Simulation summary

compound	symmetry	theory	average distance from the Ru site to its 6 nearest neighbors [Å]
α-RuP4	P21/c, no. 14	DFT-PBEsol	2.371
TaRu2ZrN4	P2/m, no. 10	DFT-r2SCAN	2.185
W2RuN3	Cm, no. 8	DFT-r2SCAN	2.370